DFT results

compound, symmetry, case, functional, remark, result
cubic V₃Se, "Pm3̄n, no. 223", -, PET-OMat-S (machine-learned potential), -, Hill-averaged shear modulus GH 82.73 GPa; modulus of elasticity (Hill average) 211.9 GPa; elastic tensor component C11 251.3 GPa; elastic tensor component C12 116.3 GPa; elastic tensor component C44 94.78 GPa; Poisson's ratio (Hill) 0.281
Pt3Al2, P63/mmc, "(0001) surface, 6.5 Å film", r2SCAN meta-GGA, -, γ_surf 1.1 J m⁻²
monoclinic RuSnSe, "P2₁/c, no. 14", "(100) surface, slab thickness = 11.8 Å", HSE06 hybrid DFT, -, theoretical Eg (direct) 0.196 eV
rhombohedral Cu₃NbSeTe₃, "R3m, no. 160", "bismuth incorporated on the selenium sublattice, 1/4 substitution", HSE06 hybrid DFT, -, theoretical largest spacing between adjacent energy levels near the Fermi level 1.342 eV; theoretical energy separation between the highest filled and lowest empty states 0.000 eV
Cu3BiS4, I-42m, "Co substituting for Cu (site 1 of 2), 8.33% Co", DFT (PBEsol), -, mean density of states in a window of roughly ±0.4 eV centred on EF 0.554 states/eV per atom
monoclinic Ca₃Au₂Ga₇, "C2/m, no. 12", "hafnium incorporated on the calcium sublattice (16-fold site), 1/9 substitution", r2SCAN meta-GGA, -, mean density of states in a window of roughly ±0.4 eV centred on EF 0.326 states/eV per atom
A15 niobium-germanium, -, "potassium incorporated on the niobium sublattice, 1/24 substitution", DFT (PBEsol), -, mean density of states in a window of roughly ±0.4 eV centred on EF 0.941 states/eV per atom
trigonal Mo₂C (dimolybdenum carbide), "P3̄1m, no. 162", "manganese incorporated on the molybdenum sublattice, 1/18 substitution", DFT (PBEsol), -, a-axis length 5.162 Å; lattice parameter c 4.718 Å; mean dopant–neighbour distance over the 3 closest atoms 2.003 Å; ΔV_atom/V_atom -0.990 %
monoclinic Nb₂MoAl₉, "C2/m, no. 12", "neutral antisite niobium on the aluminum sublattice (site 3 of 5), 36-atom simulation cell", HSEsol, -, mean density of states in a window of roughly ±0.4 eV centred on EF 0.260 states/eV per atom; electron spin polarization in an energy window around EF 0.64 %; net spin magnetisation per cell 1.572 μB; maximum spin magnetic moment on a single atom 0.544 μB
tetragonal PbTe₃, "P4/nmm, no. 129", "chlorine incorporated on the tellurium sublattice (next to 6 Te), 1/24 substitution", r2SCAN+rVV10+SOC, -, mean density of states in a window of roughly ±0.4 eV centred on EF 0.430 states/eV per atom
NbCuSn, Pnma, -, HSE06 hybrid DFT, doubtful: it includes the strain energy of another functional's geometry, formation energy -0.1 eV/atom
hexagonal TaVSi, "P6̄2m, no. 189", -, r2SCAN meta-GGA, -, mean density of states in a window of roughly ±0.4 eV centred on EF 0.418 states/eV per atom; electron spin polarization in an energy window around EF -23.60 %; maximum spin magnetic moment on a single atom 1.247 μB